First-principles data

NiFe (space group R3m) by r2SCAN -> density of states N(E) averaged over approximately E_F ± 0.4 eV 0.859 states/eV per atom, near-E_F spin polarization -68.29 %, largest atomic spin magnetic moment 2.925 μ_B [experiment: Fe0.5Ni0.5 (alloy, Fm-3m): ordered moment 2.54 μB (single crystal, for Fe, 300 K, disordered, neutron scattering)]
RbLi₂SbBr₆ (space group R3̄), Cd replacing Sb (Cd_Sb), 1 in 4 by r2SCAN -> substitution energy E_sub -0.01 eV
Ir-Cu compound IrCu, (110) thin film, about 8 Å thick ({110} on the underlying tetragonal axes), with Ru for the outermost Cu by BEEF-vdW -> density of states N(E) averaged over approximately E_F ± 0.2 eV 1.321 states/eV per atom
V₂MoB₄ (vanadium molybdenum boride) (space group Immm), (1 0 0) facet, 4.5 Å film by r2SCAN -> surface formation energy 3.52 J/m2
Mg-Hf-Zn compound MgHfZn₂ (space group Fm3̄m), (1 1 0) facet, 6.9 Å film by SOGGA (remark: doubtful: it includes the strain energy of another functional's geometry) -> surface formation energy 1.53 J/m2
HfZrPtSe6 (space group Cm), sheet, 2 layers by optB86b-vdW -> electron affinity (EA) 4.86 eV
Nb-Ir compound NbIr₃ (space group P6₃/mmc) by AM05 -> density of states N(E) averaged over approximately E_F ± 0.4 eV 0.415 states/eV per atom
L12 Pt₃In, Pb replacing In (Pb_In), 25% Pb by HSE06 -> density of states N(E) averaged over approximately E_F ± 0.4 eV 0.516 states/eV per atom
Pt5B2 (space group P-1), neutral B vacancy, 28-atom cell, B-rich by r2SCAN -> defect formation energy 0.94 eV
Hf-Ti-Mo-Ni compound HfTiMoNi (space group P4mm), (1 1 0) facet, 11.2 Å film by vdW-DF-C09 -> density of states N(E) averaged over approximately E_F ± 0.2 eV 1.115 states/eV per atom
CoNi3B4 (space group Pm) by rev-vdW-DF2 -> density of states N(E) averaged over approximately E_F ± 0.4 eV 0.474 states/eV per atom
RhNi3Si2 (space group Pmc21), (010) surface, 20.7 Å film by HSE06 (remark: doubtful: it includes the strain energy of another functional's geometry) -> surface formation energy 2.29 J/m2
Pd-In compound Pd₈In (space group I4/mmm), (1 1 0) facet, 5.9 Å film by r2SCAN -> density of states N(E) averaged over approximately E_F ± 0.2 eV 1.199 states/eV per atom
Cs2K2Mg4SbAs3 (space group I4mm) by HSE06 -> harmonic average of the effective mass of holes over crystal directions 0.578 mₑ, G_VRH 13.72 GPa, Hill Young's modulus E_H 33.45 GPa, CsKMg₂Sb₂–CsKMg₂As₂ mixing energy (P4mm endmembers as reference) 12.24 meV/atom, polycrystalline Poisson's ratio ν (Hill average) 0.219, isotropic aggregate V_P 3.299 km/s
HCoO2 (space group R-3m), (11-20) surface, 11.4 Å film by PBEsol+U -> magnetic moment 0.88 Bohr magnetons per atom
AgZn₂MnS₄ (silver zinc manganese sulfide) (space group I4̄2m) by PBEsol -> density of states N(E) averaged over approximately E_F ± 0.4 eV 0.281 states/eV per atom, near-E_F spin polarization 99.27 %, largest atomic spin magnetic moment 3.544 μ_B
Fr₅BrClI₃ (space group Cm) by r2SCAN (remark: doubtful) -> harmonic average of the effective mass of holes over crystal directions 1.825 mₑ
RuCoNi₂Si₈ (ruthenium cobalt nickel silicide) (space group I4/mmm), neutral Si-site vacancy (V_Si) (site 1 of 2), 24-atom cell, from the pure elements by r2SCAN -> defect formation energy 1.85 eV
AlInGe2O7 (space group Imma) by HSE06 -> calculated bandgap energy 3.63 eV
LaPdCd (space group P31m) by HSE06 -> density of states N(E) averaged over approximately E_F ± 0.4 eV 0.591 states/eV per atom
Th2NBiO (space group I-4m2) by MACE-MPA-0 (machine-learned potential) -> G_VRH 45.13 GPa, Hill Young's modulus E_H 116.3 GPa, elastic stiffness constant C11 172.2 GPa, elastic stiffness constant C12 68.31 GPa, elastic stiffness constant C13 48.23 GPa, elastic stiffness constant C33 153.7 GPa
Ti-Au compound TiAu₂ (space group I4/mmm), (1 0 1) facet, 9.5 Å film by r2SCAN -> electron work function 4.88 eV
Sc-Hf-Al compound Sc₃HfAl₈ (space group Cm), neutral Al-site vacancy (V_Al) (site 4 of 4), 36-atom cell by PBEsol -> density of states N(E) averaged over approximately E_F ± 0.4 eV 0.604 states/eV per atom
Cs₂SbOF₅ (space group I4mm), K replacing Cs (K_Cs), 1 in 8 by r2SCAN -> substitution energy E_sub 0.28 eV